Calculated properties

When Li5Sc2Cu5Al3 [P3m1] is calculated with DFT (PBE), the total magnetic moment per atom is 0.00 μ_B/atom.
When Ga3Li [Pm-3m] is calculated with DFT (r2SCAN), the mass density is 5.61 g/cm3, the energy relative to competing phases is 91 meV atom⁻¹, the energy of cohesion is 2.68 eV per atom and the D(EF) is 0.28 per eV per atom.
We ran r²SCAN+D4 on NbTeBr2Cl [P2/c] and found that its theoretical Eg is 0.92 eV.
We ran r²SCAN+U on MnVO4 [P2/c] and found that its maximum local magnetic moment is 3.27 μ_B, its μ_0M_s is 0.79 T, its magnitude of the spin polarisation of the Fermi-level density of states is 100 % and its FM stabilisation energy against the most favourable competing order is 17 meV per magnetic atom.
When AlB2-type TiU2 is calculated with DFT (r2SCAN), the volume is 18.1 A^3/atom.
When GaAuZr [P-6m2] is calculated with DFT (PBE), the mass density is 10.53 g/cm3, the energy relative to competing phases is -28 meV atom⁻¹, the energy of cohesion is 4.57 eV per atom and the D(EF) is 0.36 per eV per atom.
We ran r²SCAN+U on MnO [R-3m] and found that its mass density is 5.36 g/cm3 and its energy relative to competing phases is 38 meV atom⁻¹. In the lab, MnO (Fm-3m) shows a density of 5.4 g/cm³ (given as specific gravity).
When MgCaSiO4 olivine is calculated with DFT (r2SCAN), the formation enthalpy is -3.22 eV per atom. Measurements on it find a formation enthalpy of -2253.1 kJ/mol (monticellite, 298 K).